DFT results

A Fe interstitial in baddeleyite-type HfO2 (net spin 4 μB at charge +2 and 3 μB at charge +1) was studied in HISS (remark: such values missed their lab check), where its vertical emission energy for radiative electron capture at charge state +2 equals 1.49 eV and its vertical optical transition energy for electron ionization at q = +1 equals 3.50 eV.

Within r2SCAN meta-GGA, the C–vacancy complex (C_{O}–V_{O}) in α-Al2O3 (net spin 1 μB at charge +1 and 0 μB at charge 0, in a metastable form at charge +1) (remark: such energies were too low in their lab check) is found to have a vertical emission energy for radiative electron capture at charge state +1 of 2.65 eV, a vertical optical transition energy for electron ionization at q = 0 of 5.12 eV, a classical (Franck-Condon) emission energy for radiative hole capture at charge 0 of 2.03 eV and an optical ionization energy (vertical) for hole detrapping from charge +1 of 4.50 eV.

The vacancy–H complex (V_{O}–H_{i}) in ordered Hf0.5Zr0.5O2 (No. 7) (on the O site with 1 Hf + 2 Zr neighbours at a mean 2.11 Å, net spin 0 μB at charge +1 and 1 μB at charge 0) was studied in r2SCAN meta-GGA (remark: one charge is never the lowest (negative U); the host also self-traps holes; such energies were too low in their lab check), where its classical (Franck-Condon) emission energy for radiative hole capture at charge 0 equals 3.26 eV.

The Li–vacancy complex (Li_{Ga}–V_{O}) in β-Ga2O3 (on the Ga site with 4 O neighbours at a mean 1.84 Å and the O site with 3 Ga neighbours at a mean 1.91 Å, net spin 2 μB at charge +2 and 1 μB at charge +1) was studied in r2SCAN meta-GGA (remark: one charge would lose its carrier to a band; such energies were too low in their lab check), where its vertical emission energy for radiative electron capture at charge state +2 equals 2.28 eV.

Zn on Si's site next to interstitial Cr in diamond cubic Si (Fd-3m) (net spin 4 μB at charge 0 and 5 μB at charge -1) was studied in HISS (remark: such values missed their lab check), where its vertical emission energy for radiative electron capture at charge state 0 equals 0.28 eV, its vertical optical transition energy for electron ionization at q = -1 equals 0.47 eV, its classical (Franck-Condon) emission energy for radiative hole capture at charge -1 equals 0.95 eV and its optical ionization energy (vertical) for hole detrapping from charge 0 equals 1.14 eV.

Antisite Al on the N sublattice in wurtzite AlN (net spin 3 μB at charge +1 and 2 μB at charge 0) was studied in HSE06 hybrid DFT (remark: such energies were too low in their lab check), where its vertical emission energy for radiative electron capture at charge state +1 equals 1.33 eV, its vertical optical transition energy for electron ionization at q = 0 equals 2.87 eV, its classical (Franck-Condon) emission energy for radiative hole capture at charge 0 equals 2.72 eV and its optical ionization energy (vertical) for hole detrapping from charge +1 equals 4.26 eV.

As on Zr's site in monoclinic ZrO2 (P21/c) (net spin 1 μB at charge 0 and 0 μB at charge -1) was studied in HSE06 hybrid DFT (remark: one charge is never the lowest (negative U); such energies were too low in their lab check), where its vertical emission energy for radiative electron capture at charge state 0 equals 2.16 eV and its vertical optical transition energy for electron ionization at q = -1 equals 4.46 eV.